{"compound": "ordered W₀.₅Mo₀.₅Co₃", "space_group": "P6̄m2, hexagonal", "method": "vdW-DF2", "density of states within about 0.2 eV of the Fermi energy [states/eV per atom]": 0.711, "spin polarization P close to the Fermi level [%]": -14.22, "maximum site-projected spin moment [μB]": 0.372}
{"compound": "Cd4S2SeTe", "space_group": "Pm", "system": "at 0.5 GPa", "method": "HSE06@PBE", "theoretical bandgap [eV]": 1.08}